Calculated properties

Al3BO6 [P2_1/m]; r²SCAN; cell volume per atom: 10 Å³/atom
Ta3Ir12Ge2 [Cm]; r²SCAN; ΔEf: -0.5 eV/atom
Fe3SnGe [R-3m], (0001) surface, slab: large; RPBE; ΔE_O (RPBE): -0.07 eV
K2ZnSiSe4 [I-42m]; r2SCAN+rVV10; area-averaged γ of the equilibrium crystal shape (ECS): 0.40 J/m2; largest {hkl} Wulff area fraction: 44 %; Wulff shape flatness: 1; equilibrium crystal shape (ECS) elongation: 1.61; equilibrium crystal shape (ECS) sphericity Ψ: 0.92; 5 nm particle formation energy: -0.966 eV/atom